First-principles data

At the GGA-PBEsol level, neutral antisite Nb on the Mo sublattice (NbMo) (site 3 of 3) in NbMo₁₁Al₄ [I4̄2m] (32-atom host supercell) (remark: doubtful: the average over energy may be far from the value at the Fermi level itself, and can even change the other way) shows a density of states within about 0.4 eV of the Fermi level of 0.415 states/eV per atom.
At the GGA-PBEsol level, a neutral native Y interstitial (Yᵢ) in CaYSc₂Se₄ [P2/m] (32-atom host supercell) shows a density of states within about 0.4 eV of the Fermi level of 0.522 states/eV per atom.
At the SG4 level, V₂NAs [P6₃/mmc] shows a density of states within about 0.4 eV of the Fermi level of 0.745 states/eV per atom.
At the r2SCAN+SOC level, a Ge atom occupying a Sn lattice site (GeSn) in Ba₂Au₇Sn [P4̄m2] (substitution level 1/4) shows a density of states within about 0.4 eV of the Fermi level of 0.344 states/eV per atom.
According to HSE06 hybrid DFT, the neutral Ge vacancy (VGe) (next to 2 Ge, 2 Si, 7 Ti and 1 W) in WTi₇Si₅Ge₃ [Pm] (32-atom host supercell) has a density of states within about 0.4 eV of the Fermi level of 0.486 states/eV per atom.
According to BLYP, ordered Fe₃Ga₀.₅Al₀.₅ [P4/mmm] has a density of states within about 0.4 eV of the Fermi level of 0.630 states/eV per atom, a spin polarisation near the Fermi level of -35.16 % and a largest spin moment on one atom of 2.339 μB.
At the mBEEF level, a P atom occupying a N lattice site (PN) in TiTaN [P3m1] (substitution level 1/9) shows a density of states within about 0.4 eV of the Fermi level of 0.325 states/eV per atom.
According to r2SCAN meta-GGA, an Au atom occupying a Rh lattice site (AuRh) (site 2 of 3) in Sr₂Rh₄InAs₃ [C222] (substitution level 1/12) has a density of states within about 0.4 eV of the Fermi level of 0.587 states/eV per atom.